Q: What does r²SCANh give for Ti12Sn3O28(CO4) (C2)?
A: The calculated Eg^SOC is 3.80 eV, the mass per unit volume is 4.87 g/cm^3 and the ΔE vs. competing phases is 112 meV atom⁻¹.